formula	case	theory	remark	result
reaction Ru(C6H6)(chd)(g) + Al(CH3)3(g) + 3/14 H2(g) → RuAl(s) + chd(g) + 8/7 C6H6(g) + 15/7 CH4(g)	chd: 1,3-cyclohexadiene	ωB97M(2) with measured sublimation enthalpies and rev-vdW-DF2's formation energy of the solid	the same calculation in ωB97M-V missed its lab check	ΔrH(298 K) -2.38 eV
the Σ5 (790)/(11 -3 0)[001] asymmetric tilt grain boundary in bcc W	-	r²SCAN	not checked against measurements	separation work with plain, relaxed crystal surfaces as the final state 5.00 J m⁻²; single-crystal cleavage work parallel to the boundary planes 7.91 J m⁻²
amorphous In-Ga-Zn oxide (In:Ga:Zn = 4:2:3)	O atom (bonded to 3 In and 1 Zn; 2.70 Å from the defect) at interstitial H (charge +1; as a hydroxyl; nearest metals Zn at 2.4 Å, In at 2.5 Å, Zn at 2.5 Å, In at 2.6 Å and In at 2.6 Å)	r²SCAN	not checked against measurements; a learned potential made the glass; without the cell's charged background, about 0.2 eV higher per unit of positive charge; with the core hole its sign may differ	initial-state chemical shift of the O 1s binding energy from its mean in the defect-free film -0.15 eV; O 1s binding energy shift in the initial-state approximation, relative to the same atom without the defect 0.09 eV
reaction NiO(EtCp)* → Ni(EtCp)* + O* on Ni(111)	-	RPBE//rev-vdW-DF2	-	reaction barrier measured from the adsorbed reactant 0.17 eV
isolated neutral Mg–P diatomic system	lowest unrestricted SCF solution located	scalar-relativistic r2SCAN	spin-contaminated, so the true ground state's may differ	number of spin-up minus spin-down electrons with the atoms 0.35 Å apart 1; number of spin-up minus spin-down electrons with the atoms 0.4 Å apart 1
bare (0001)-oriented ruthenium surface	surface Ru atom (bonded to 9 Ru, and to Cl of the adsorbate; level with the adsorbate-free surface's top heavy atom; one of 3 alike) beside reacted BCl3 (split into BCl2 (on Ru) and Cl (on Ru)), adsorbed at an areal density of 0.99/nm²	r2SCAN on r2SCAN+rVV10 geometries	other products may be lower	net Bader charge of the ruthenium atom in the ground state 0.08 e; final-state Bader charge of Ru, including the core-hole charge -0.20 e
the aqueous cleavage of the Si-H bond of Si(SiH3)3-H (a cluster model of silicon) by water (helped by F⁻)	3 further explicit waters, etchant at 1 mol/L, associative path	B3LYP-D4/C-PCM	this method missed its lab check	ΔG at 25 °C from the lower to the upper of the two points defining the ωB97M-V barrier 160.3 kJ mol⁻¹
anatase (TiO2)	substitutional lanthanum impurity at the titanium site	HSE06	-	shortest La–O bond length, q = +3 2.19 Å; distance of the La atom from the lattice site, charge +3 0.50 Å; shortest La–O bond length, q = -1 2.20 Å; distance of the La atom from the lattice site, charge -1 0.05 Å
Sn-doped rutile TiO2 (1 Sn replacing Ti in 8 formula units)	(110) epi layer, fully strained to IrO2, sp. gr. P1	DD-PBE0 on r2SCAN+rVV10 geometries	not checked against measurements	calculated Eg 3.32 eV
O vacancy in a stack of orthorhombic Hf0.5Zr0.5O2 between TiN(111) electrodes	in orthorhombic Hf0.5Zr0.5O2, 4.4 Å from the outermost electrode plane at interface 1, site coordinated by 2 Hf and 1 Zr, 6.3×10¹³ cm⁻²	r²SCAN	one site in one model; another form of the defect shifts it differently; the oxide holds a little charge at the Fermi level; only its sign was checked against measurements	change in n-type Schottky barrier height, ΔSBH_n (positive with rising EWF) 0.14 eV
MoO2Cl2* on β-Ga2O3(010) fluorinated with 2.9 on-top and 8.7 bridging F per nm²	not dissociated, surface concentration 0.73E14 cm-2	HSE06-D3//r2SCAN+rVV10	not checked against measurements; the surface is metastable, as it has a lower form	adsorption energy E_ads (negative = exothermic) -1.61 eV
a-WO3 surface (4.1 OH nm⁻²) representing the native oxide of tungsten	reaction O-H* + HfCl4 → O-HfCl3* + HCl at a full inhibitor layer of (dimethylamino)trimethylsilane (bound by SiMe3(NMe2) + H* → SiC3H9* + C2H7N; 2.7 per nm²), lateral cell area 1.46 nm², under 10 Pa of gas	transition-state theory on optB88-vdW//r2SCAN+rVV10	not checked against measurements; from a constrained structure, not a true saddle; one patch of a glass that a learned potential made; the true top may be higher; with estimated vibrations	Arrhenius activation energy referenced to the adsorbed state at 250 °C 1.73 eV; lg(k/s⁻¹) for the reaction starting from the adsorbed state, 250 °C -4.9; base-10 logarithm of the reactive sticking coefficient, 250 °C -17.2